DFT results

[TASK] near-interface carbon interstitial in SiO2/4H-SiC(1-100), 0.9 Å into the 4H-SiC from interface 1, bonded to 3 C at charge +2, bonded to 3 C + 1 Si at charge -4 (remark: one site in one model; includes a wider rearrangement of the stack; the defect moves or rebonds away from this site; the same calculation in HSE06 missed its lab check): effective Hubbard correlation energy U of the defect at charge +1 = 1.35 eV, effective Hubbard correlation energy U of the defect at charge 0 = 1.12 eV